Computed values

crystal	space group	system	theory	DOS within ~0.4 eV of E_F [states/eV per atom]	E(ε) − E(0) [meV per atom]	mean in-plane normal stress in the tension-positive convention [GPa]
hafnium niobium titanium carbide (Hf3NbTi2C6)	C2/m	+1% biaxial strain in (001), no Poisson relaxation	DFT-PBE	0.207	4.273	5.936